Si at the Σ5 (310)[001] symmetric tilt grain boundary in fcc Ir, segregant areal density 1.07 nm^-2 / r2SCAN meta-GGA (remark: this method missed its lab check) / most negative segregation energy among the sites, from the most stable site in bulk Ir (negative = attractive) -0.91 eV